First-principles data

Task: estimate the LAK on r2SCAN geometries result for an O atom (bonded to 2 In and 1 Ga at 1.88 to 2.13 Å) in a-InGaO (In:Ga = 2:1) (defect-free, quenched sample 6) (remark: such values missed their lab check; a learned potential made the glass).
Answer: ¹⁷O quadrupole coupling constant (C_Q) 3.45 MHz

Q: What does DFT (PBEsol) give for a Ta adatom on bare GaN(101̄0) (remark: the same calculation in r2SCAN+rVV10 missed its lab check on barriers; the adatom is metastable, as it's lower once it enters or rearranges the surface; it may sink or react before it hops; assumes that the spin changes freely along the path)?
A: The lowest hopping diffusion barrier is 2.027 eV and the hopping diffusion barrier along the second easiest direction is 4.546 eV.

Task: estimate the HSE06 ΔSCF on r2SCAN+rVV10 geometries result for a Cl atom (bonded to Ga of the surface) of reacted SiH2Cl2 (split into SiH2 (on O) and 2 × Cl (on Ga)) on adsorbate-free β-Ga₂O₃(010) (coverage 0.73 per nm²) (remark: not checked against measurements; the surface is metastable, as it has a lower form; other products may be lower).
Answer: chemical shift ΔE_b of the chlorine 2p3/2 binding energy relative to chlorine bonded to silicon in SiH₂Cl₂ vapour -1.97 eV

Q: What does binary-encounter-Bethe (BEB) theory on G0W0 levels//ωB97X-D3(BJ) give for gaseous GeH2(OMe2) (name: (dimethyl ether)dihydridogermanium) (remark: not checked against measurements)?
A: The total electron ionization cross section at 10 eV is 0.670 Å², the total electron ionization cross section at 12 eV is 1.59 Å², the total electron ionization cross section at 15 eV is 3.10 Å², the total electron ionization cross section at 20 eV is 5.89 Å², the total electron ionization cross section at 30 eV is 9.78 Å² and the total electron ionization cross section at 50 eV is 12.5 Å².

Task: estimate the PBE0-D3(BJ)//ωB97X-D3(BJ) result for the reaction of WCl₄F₂ with HF to form WCl₃F₃ and HCl in the gas phase (remark: the same calculation in ωB97M-V missed its lab check on transition metals' reaction enthalpies).
Answer: heat of reaction ΔH at 298 K -23.4 kJ/mol

Task: estimate the r2SCAN+rVV10 result for the etch step (*N)2SiF2 + HCl(g) → (*N)SiClF2 + *NH (HCl breaking the Si-N back bond; once the site has reacted with 1 HF) on amorphous Si3N4 with 4.3 NH2 and 4.3 NH per nm² (at the Si that starts bonded to F at 1.59, F at 1.60, N at 1.71 and N at 1.73 Å, whose 1.71 Å bond breaks, 1.16 nm² cell) (remark: not checked against measurements; one patch of a glass that a learned potential made; one site of one small amorphous model; the surface is metastable, as it has a lower form).
Answer: reaction energy from separated reactants to product at the most favorable site found -0.95 eV

Task: estimate the r2SCAN meta-GGA result for P-4m2 InAlP₂ doped with 6.8×10^20 cm^-3 Se on P sites (3.12% substitution) (ordered alloy, periodic array of neutral dopants, at the undoped r2SCAN lattice, no spin-orbit coupling) (remark: not checked against measurements).
Answer: number of free electrons per dopant atom 1

Task: estimate the LC-ωPBE-D3(BJ)/SMD//B3LYP-D4 result for WO₂(OH)-OWO₂OH + NH₂OH(aq) (W–O cleavage, attack via the etchant's O, WO₃ cluster model) (3 further explicit waters, etchant at 1 mol/L, a path on which the metal first binds the new group) (remark: this method missed its lab check; includes the metal's uptake of water; the metal may hold too few waters; forms with a further bridge, which can be much lower, were left out).
Answer: ΔG of the reactant complex vs. separated reactants (25 °C) -59.3 kJ/mol, free energy of TS1 (W–O formation with H transfer) relative to the isolated reactants at 25 °C -44.7 kJ/mol, Gibbs free energy of the intermediate (bond intact, new non-water ligand on the metal) relative to the separated reactants at 25 °C -75.1 kJ/mol, ΔG‡(TS2) with respect to the separated reactants for W–O bond scission at 25 °C -33.0 kJ/mol and free energy of the product complex with respect to the isolated reactants at 25 °C -38.1 kJ/mol

Task: estimate the r2SCAN meta-GGA result for Sc-doped polar orthorhombic Hf₀.₂₅Zr₀.₇₅O₂ (Pca2₁) with Sc on 12.5% of cation sites and charge-compensating vacancies on 3.12% of O sites (stress-free, one quasi-random Zr21Hf7Sc4O62 cell).
Answer: average low-frequency dielectric constant at constant strain 28.9, long-axis (a) static dielectric constant, strain-clamped 21.1, low-frequency dielectric constant along [010], clamped cell 26.6 and static dielectric tensor component ε_33 at fixed strain, with 3 along the polar axis c 39.0

Q: What does DFT (PBEsol) give for zinc blende AlN with Li on 12.5% of the cation sites and Si on 25% of the cation sites (stress-free, one quasi-random Al30Si12Li6N48 cell) (remark: not checked against measurements)?
A: The unit-cell edge length a is 4.334 Å.

Task: estimate the DFT (PBEsol) result for adsorbed O* on the (111) facet of cubic Al (#225) (unreconstructed, with the B step (close-packed, with a triangular microfacet), on the vicinal (332) surface with terraces 13.1 Å wide, one O per 8.5 Å of step, with O at the step, in an fcc hollow, bonded to 2 Al of the terrace and 1 Al of the step's foot) (remark: not checked against measurements).
Answer: E − E(most stable terrace site) 0.11 eV

Q: What does HSE06 hybrid DFT give for a regular Ge–Ge bond with 2 extra H near the interface of Ge(001) capped by GeO₂ (model 2) (0.0 Å into the Ge from interface 1) (remark: one site in one model; the passivant doesn't stay bonded at the defect)?
A: The net spin moment, q = +2 is 0.00 μB.